Simulation summary

r2SCAN+rVV10 gives a Cl atom (in AlClHO; bonded to Al; accepting an H bond from O) of the adsorbed product of the step O-AlCl2* + H2O → O-AlCl(OH)* + HCl (earlier: AlCl3 monomer binds at O-H and loses Cl as HCl) on hydroxyl-terminated hexagonal La$_{2}$O$_{3}$(0001) with a surface OH density of 10.0 nm⁻² (at a coverage of 0.83/nm²) (remark: one of several forms of this termination; the surface is metastable, as it has a lower form; the product may have lower forms) a bonded Cl–Al distance of 2.20 angstrom, a H···acceptor distance of the hydrogen bond accepted from O of 2.56 angstrom and a perpendicular height above the outermost heavy atom of the adsorbate-free substrate of 2.2 angstrom.